First-principles data

When a freestanding (001)-oriented tetragonal HfO2 (P42/nmc) thin film with a thickness of 6 cation layers (hkl in the 3.6 × 3.6 × 5.2 Å cell setting, 2 NH3/25 Å² adsorbed on each face) is calculated with PBEsol on r²SCAN+rVV10 geometries (remark: not checked against measurements), the energy of the parent bulk crystal relative to the bulk monoclinic (P21/c) phase is 134.8 meV per cation.
When a free-standing (111) film of 8 cation layers cut from polar orthorhombic (Pca21) Hf0.5Zr0.5O2 (polar axis c, Hf and Zr in alternate planes, in-plane lattice relaxed, with areas as cut, bare) is calculated with PBEsol on r²SCAN+rVV10 geometries (remark: not checked against measurements), the energy of the parent bulk crystal relative to the bulk monoclinic (P21/c) phase is 55.2 meV per cation and the vacuum level difference between the polar faces (positive minus negative) is -2.99 eV.
When a free-standing ZrO2 slab (parent phase: non-polar orthorhombic Pbcn, orientation: (001), cation layers: 6) (hkl in the 5.0 × 5.6 × 5.2 Å cell setting, 1 H2O/28 Å² adsorbed on each face) is calculated with one-shot HSE06 on r²SCAN+rVV10 orbitals and geometries (remark: not checked against measurements), the energy of the parent bulk crystal relative to the bulk monoclinic (P21/c) phase is 108.6 meV per cation.